DFT results

Cu$_2$PtNi in R3m by PBEsol → ρ × λ (directional average) 7.283 10⁻¹⁶ Ω m², bulk resistivity × MFP, basal plane 6.444 10⁻¹⁶ Ω m², c-axis resistivity–mean free path product 9.851 10⁻¹⁶ Ω m²